Computed values

When Ta3NbAl4 in I4/mmm is calculated with DFT-PBE, the E_form is -0.2 eV atom⁻¹. When orthorhombic Co3Pd in Imm2, No. 44 is calculated with SevenNet-0 (machine-learned potential), the E_form is 0.1 eV atom⁻¹. We ran DFT (LDA) on α-BiF3 (P-43m before relaxation) and found that its E_form is -2.3 eV atom⁻¹. Experiment gives it a formation enthalpy of -910.4 kJ/mol (cubic, 298 K). We ran PET-MAD-S 1.6 (machine-learned potential) on KYF4 in R-3m and found that its E_form is -4.0 eV atom⁻¹. We ran PET-MAD-S 1.6 (machine-learned potential) on galena (PbS) and found that its E_form is -0.7 eV atom⁻¹. Experiment gives PbS (Fm-3m) a formation enthalpy of -98.3 kJ/mol (galena, 298.15 K). We ran MACE-MPA-0+D3(BJ) (machine-learned potential) on monoclinic Hf3Si3N8 in C2, No. 5 and found that its E_form is -1.3 eV atom⁻¹. When rhombohedral ordered PdGe0.25Si0.75 in R3, No. 146 is calculated with DFT-PBEsol (remark: doubtful: it includes the strain energy of another functional's geometry), the E_form is -0.4 eV atom⁻¹. We ran LAK on trigonal SnCd3O4 in P3m1, No. 156 (remark: doubtful: it includes the strain energy of another functional's geometry) and found that its E_form is -1.3 eV atom⁻¹. When tetragonal MoFe2Al in I4/mmm, No. 139 is calculated with DFT-PBE, the E_form is -0.2 eV atom⁻¹. When monoclinic Pd2CrNiO4 in P2/m, No. 10 is calculated with DFT-PBEsol, the E_form is -1.1 eV atom⁻¹. When TlSe-type InTlTe2 in I4/mcm is calculated with DFT-PBE (remark: doubtful: it includes the strain energy of another functional's geometry), the E_form is -0.2 eV atom⁻¹. We ran DFT-PBEsol on orthorhombic W2IrPt in Pmm2, No. 25 and found that its E_form is -0.3 eV atom⁻¹.